Calculated properties

We ran PET-MAD-S 1.6+D3(BJ) (machine-learned potential) on neutral As_Ga (site 1 of 7) in Ga7As3Sb4 [P1, #1] (28-atom simulation cell, with respect to the elemental phases) and found that its energy of formation is 1.77 eV. When neutral Cr_i in CrSiTe3 [R-3, #148] (30-atom simulation cell, with respect to the elemental phases) is calculated with SevenNet-0 (machine-learned potential) (remark: doubtful: it includes the strain energy of another functional's geometry), the energy of formation is 0.77 eV. When a neutral vanadium-on-Si antisite in cubic V3Si (32-atom supercell, V-rich conditions) is calculated with r²SCAN, the energy of formation is -0.30 eV. When neutral V_Hf (next to 3 C and 3 N) in Hf2CrCN2 [P3m1, #156] (24-atom simulation cell, with respect to the elemental phases) is calculated with MACE-MPA-0 (machine-learned potential), the energy of formation is 3.78 eV.